CsCl-type RhIn [Pm-3m] (-0.8% biaxial strain in the (110) plane) was studied in HISS, where its lowest ω_opt(Γ) (< 0 if imaginary) equals 176.7 cm^-1.

LiVF6 [Fm-3m] was studied in r2SCAN+D3(BJ)-ATM, where its lowest ω_opt(Γ) (< 0 if imaginary) equals -47.24 cm^-1, its mean clamped-ion dielectric constant equals 2.327, its directionally averaged long-wavelength refractive index equals 1.526 and its extraordinary minus ordinary refractive index equals 0.000.